Calculated properties

- amorphous ternary oxide containing indium and gallium in a mole ratio of 2 to 1, O atom (bonded to 2 In and 1 Ga; 3.46 Å from the defect) at an O vacancy holding one H (charge -1; as H on metal; the missing O was bonded to 1 In and 2 Ga; nearest metals In at 1.5 Å, Ga at 2.1 Å, Ga at 2.1 Å, In at 3.2 Å and Ga at 3.4 Å): HSE06 on r2SCAN geometries (remark: such values missed their lab check; a learned potential made the glass; the structure isn't a minimum in HSE06; it may ionize in a larger cell; metals trap two of the electrons, and in HSE06 such forms are almost never as stable as charge +1) ¹⁷O quadrupole coupling C_Q (eQV_zz/h) 4.79 MHz
- amorphous ternary oxide containing indium and gallium in a mole ratio of 1 to 5, O atom (bonded to 1 In and 2 Ga; 2.86 Å from the defect) at an O vacancy holding two H (charge 0; as two H on metals; the missing O was bonded to 1 In and 2 Ga; nearest metals Ga at 1.6 Å, Ga at 2.1 Å, In at 2.4 Å, Ga at 3.2 Å and Ga at 3.6 Å): LAK on r2SCAN geometries (remark: such values missed their lab check; a learned potential made the glass) ¹⁷O quadrupole coupling C_Q (eQV_zz/h) 4.86 MHz
- amorphous mixed oxide of indium, gallium and zinc in the atomic proportions 1:2:1, O atom (bonded to 2 Ga and 1 Zn; 3.07 Å from the defect) at an O vacancy (charge 0; the missing O was bonded to 1 In and 2 Ga; nearest metals Ga at 1.6 Å, In at 1.9 Å, Ga at 2.4 Å, Zn at 2.8 Å and In at 3.6 Å): LAK on r2SCAN geometries (remark: such values missed their lab check; a learned potential made the glass) ¹⁷O quadrupole coupling C_Q (eQV_zz/h) 4.18 MHz
- amorphous In-Ga-Zn oxide (In:Ga:Zn = 1:3:2), O atom (bonded to 1 In and 3 Zn; 3.14 Å from the defect) at an O vacancy (charge 0; the missing O was bonded to 1 In, 2 Ga and 1 Zn; nearest metals In at 1.6 Å, Ga at 2.0 Å, Zn at 2.1 Å, Ga at 2.2 Å and Zn at 3.6 Å): HSE06 on r2SCAN geometries (remark: such values missed their lab check; a learned potential made the glass) ¹⁷O quadrupole coupling C_Q (eQV_zz/h) -1.68 MHz
- amorphous ternary oxide containing gallium and zinc in a mole ratio of 1 to 1, O atom (bonded to 2 Ga and 1 Zn at 1.83 to 2.18 Å), defect-free, quenched sample 4: r²SCAN (remark: such values missed their lab check; a learned potential made the glass) ¹⁷O quadrupole coupling C_Q (eQV_zz/h) -5.78 MHz, quadrupolar asymmetry parameter η$_{Q}$ 0.32
- amorphous Ga-Zn oxide (Ga:Zn = 1:5), O atom (bonded to 2 Ga and 1 Zn; 2.96 Å from the defect) at an O vacancy holding two H (charge +2; as one H on metal and a hydroxyl; the missing O was bonded to 2 Ga and 1 Zn; nearest metals Ga at 1.7 Å, Zn at 2.0 Å, Ga at 2.9 Å, Zn at 3.0 Å and Ga at 3.3 Å): LAK on r2SCAN geometries (remark: such values missed their lab check; a learned potential made the glass) ¹⁷O quadrupole coupling C_Q (eQV_zz/h) 4.72 MHz
- amorphous In-Ga-Zn oxide (In:Ga:Zn = 4:2:3), O atom (bonded to 2 In and 1 Zn; 2.53 Å from the defect) at an O vacancy holding two H (charge 0; as two H on metals; the missing O was bonded to 1 In, 1 Ga and 2 Zn; nearest metals Ga at 1.6 Å, Zn at 1.9 Å, In at 2.5 Å, Zn at 2.7 Å and Zn at 3.4 Å): r²SCAN (remark: such values missed their lab check; a learned potential made the glass) ¹⁷O quadrupole coupling C_Q (eQV_zz/h) 4.64 MHz, quadrupolar asymmetry parameter η$_{Q}$ 0.79
- amorphous mixed oxide of indium, gallium and zinc in the atomic proportions 4:1:1, O atom (bonded to 2 Ga and 1 Zn; 3.42 Å from the defect) at an O vacancy holding one H (charge +1; as H on metal; the missing O was bonded to 2 In, 1 Ga and 1 Zn; nearest metals Ga at 1.6 Å, Zn at 2.1 Å, In at 2.4 Å, In at 2.5 Å and Ga at 3.2 Å): r²SCAN (remark: such values missed their lab check; a learned potential made the glass) ¹⁷O quadrupole coupling C_Q (eQV_zz/h) 5.24 MHz, quadrupolar asymmetry parameter η$_{Q}$ 0.65
- amorphous ternary oxide containing indium and zinc in a mole ratio of 5 to 1, O atom (bonded to 4 In at 2.08 to 2.26 Å), defect-free, quenched sample 7: r²SCAN (remark: such values missed their lab check; a learned potential made the glass) ¹⁷O quadrupole coupling C_Q (eQV_zz/h) -2.24 MHz, quadrupolar asymmetry parameter η$_{Q}$ 0.09
- amorphous mixed oxide of indium, gallium and zinc in the atomic proportions 2:1:1, O atom (bonded to 2 In, 1 Ga and 1 Zn; 2.78 Å from the defect) at an O vacancy holding one H (charge -1; as H on metal; the missing O was bonded to 1 Ga and 2 Zn; nearest metals Zn at 1.6 Å, Ga at 1.6 Å, Zn at 2.6 Å, Zn at 2.7 Å and Zn at 3.4 Å): r²SCAN (remark: such values missed their lab check; a learned potential made the glass; it may ionize in a larger cell; metals trap two of the electrons, and in HSE06 such forms are almost never as stable as charge +1; the sign means little, as η is near 1) ¹⁷O quadrupole coupling C_Q (eQV_zz/h) -3.66 MHz, quadrupolar asymmetry parameter η$_{Q}$ 0.92
- amorphous mixed oxide of indium, gallium and zinc in the atomic proportions 2:1:2, O atom (bonded to 3 In and 1 Zn; 3.17 Å from the defect) at an O vacancy (charge +2; the missing O was bonded to 2 In and 1 Zn; nearest metals In at 2.2 Å, In at 2.3 Å, Zn at 2.5 Å, Zn at 2.9 Å and Ga at 3.5 Å): r²SCAN (remark: such values missed their lab check; a learned potential made the glass) ¹⁷O quadrupole coupling C_Q (eQV_zz/h) 2.35 MHz, quadrupolar asymmetry parameter η$_{Q}$ 0.83
- amorphous ternary oxide containing gallium and zinc in a mole ratio of 5 to 1, O atom (bonded to 2 Ga and 1 Zn at 1.81 to 2.00 Å) (the higher in coupling of 2 such), defect-free, quenched sample 8: HSE06 on r2SCAN geometries (remark: such values missed their lab check; a learned potential made the glass) ¹⁷O quadrupole coupling C_Q (eQV_zz/h) 6.32 MHz
- amorphous mixed oxide of indium, gallium and zinc in the atomic proportions 10:1:1, O atom (bonded to 4 In; 3.57 Å from the defect) at an O vacancy (charge 0; the missing O was bonded to 3 In and 1 Ga; nearest metals Ga at 1.5 Å, In at 2.2 Å, In at 2.2 Å, In at 2.8 Å and In at 3.6 Å): HSE06 on r2SCAN geometries (remark: such values missed their lab check; a learned potential made the glass; the structure isn't a minimum in HSE06; includes a lasting rearrangement of the glass; the sign means little, as η is near 1) ¹⁷O quadrupole coupling C_Q (eQV_zz/h) -0.54 MHz
- amorphous mixed oxide of indium, gallium and zinc in the atomic proportions 2:3:1, O atom (bonded to 1 In and 2 Ga; 2.53 Å from the defect) at interstitial H (charge -1; as H on metal; nearest metals In at 1.9 Å, In at 2.0 Å, Ga at 3.0 Å, Ga at 3.2 Å and In at 3.4 Å): r²SCAN (remark: such values missed their lab check; a learned potential made the glass; the structure isn't a minimum in HSE06; usually not the lowest form at this charge; the sign means little, as η is near 1) ¹⁷O quadrupole coupling C_Q (eQV_zz/h) 4.33 MHz, quadrupolar asymmetry parameter η$_{Q}$ 0.95
- amorphous ternary oxide containing indium and zinc in a mole ratio of 1 to 1, O atom (bonded to 2 In and 2 Zn at 1.96 to 2.33 Å), defect-free, quenched sample 7: r²SCAN (remark: such values missed their lab check; a learned potential made the glass) ¹⁷O quadrupole coupling C_Q (eQV_zz/h) 1.12 MHz, quadrupolar asymmetry parameter η$_{Q}$ 0.26
- amorphous ternary oxide containing gallium and zinc in a mole ratio of 1 to 2, O atom (bonded to 1 Ga and 2 Zn; 2.47 Å from the defect) at interstitial H (charge -1; as H on metal; nearest metals Zn at 1.6 Å, Zn at 1.7 Å, Zn at 2.0 Å, Zn at 2.7 Å and Zn at 3.4 Å): r²SCAN (remark: such values missed their lab check; a learned potential made the glass; usually not the lowest form at this charge) ¹⁷O quadrupole coupling C_Q (eQV_zz/h) 4.79 MHz, quadrupolar asymmetry parameter η$_{Q}$ 0.38